Calculated properties

amorphous Ga-Zn oxide (Ga:Zn = 1:2), Zn atom (bonded to 3 O; to 4 O without the defect; 3.00 Å from the defect) at interstitial H (charge -1; as a hydroxyl; nearest metals Zn at 2.4 Å, Ga at 2.6 Å, Zn at 2.6 Å, Ga at 2.6 Å and Zn at 3.0 Å); LAK on r²SCAN geometries (remark: such values missed their lab check; a learned potential made the glass; metals trap two of the electrons, and in HSE06 such forms are almost never as stable as charge +1); electric quadrupole interaction constant C_Q(⁶⁷Zn): -21.0 MHz
amorphous In-Ga-Zn oxide (In:Ga:Zn = 3:1:2), Zn atom (neighbours O at 1.94, 2.04 and 2.06 Å; H at 1.62 Å; nearest metal In at 3.02 Å; 1.62 Å from the defect) at an O vacancy holding one H (charge -1; as H on metal; the missing O was bonded to 1 In, 1 Ga and 2 Zn; nearest metals Ga at 2.0 Å, Zn at 2.1 Å, Zn at 2.1 Å, In at 2.5 Å and Ga at 3.3 Å); r²SCAN (remark: such values missed their lab check; a learned potential made the glass; it may ionize in a larger cell; metals trap two of the electrons, and in HSE06 such forms are almost never as stable as charge +1); electric quadrupole interaction constant C_Q(⁶⁷Zn): 25.1 MHz; ηQ: 0.60
amorphous oxide of In and Zn in the atomic ratio 1:3, Zn atom (bonded to 4 O; 2.40 Å from the defect) at interstitial H (charge +1; as a hydroxyl; nearest metals Zn at 2.3 Å, Zn at 2.4 Å, Zn at 2.5 Å, Zn at 2.8 Å and In at 3.3 Å); r²SCAN (remark: such values missed their lab check; a learned potential made the glass; includes a lasting rearrangement of the glass); electric quadrupole interaction constant C_Q(⁶⁷Zn): -20.6 MHz; ηQ: 0.47
amorphous Ga-Zn oxide (Ga:Zn = 1:5), Zn atom (bonded to 3 O; to 4 O without the defect; 2.83 Å from the defect) at an O vacancy holding one H (charge +1; as H on metal; the missing O was bonded to 1 Ga and 3 Zn; nearest metals Ga at 1.8 Å, Zn at 2.1 Å, Zn at 2.6 Å, Zn at 2.8 Å and Ga at 3.2 Å); HSE06 on r²SCAN geometries (remark: such values missed their lab check; a learned potential made the glass); electric quadrupole interaction constant C_Q(⁶⁷Zn): 59.9 MHz